formula  symmetry  case  method  remark  result
monoclinic Li2VO2Cl  C2/m  temperature: 300, mass of: Cl, mass: 19.0  Boltzmann equation in r²SCAN+U, with Cl's mass set to 19  without scattering by spins  r2SCAN+U Boltzmann-transport lattice thermal conductivity κ_lat at room temperature, averaged over x, y and z, with the mass of one element artificially changed 4.00 W m-1 K-1; phonon thermal conductivity κ_ph in the best heat-conducting direction at room temperature with the mass of one atomic species altered (Boltzmann transport, r2SCAN with a Hubbard U correction) 4.79 W m-1 K-1; smallest principal value of the lattice thermal conductivity tensor at room temperature from the Boltzmann transport equation with r²SCAN+U and a modified mass for one element 2.65 W m-1 K-1; ratio of highest to lowest directional lattice thermal conductivity at room temperature from the Boltzmann transport equation with r2SCAN+U and a modified atomic mass for one element 1.81; directionally averaged lattice thermal conductivity of the isotopically pure crystal at room temperature from the Boltzmann transport equation using r²SCAN+U, with an altered atomic mass for one element 4.03 W m-1 K-1; r²SCAN+U phonon BTE thermal conductivity in the a direction at room temperature with a modified mass for one atomic species 4.57 W m-1 K-1
tetragonal Ta2B  I4/m  -  r²SCAN  -  modulus of rigidity 186 GPa; Young's modulus 450 GPa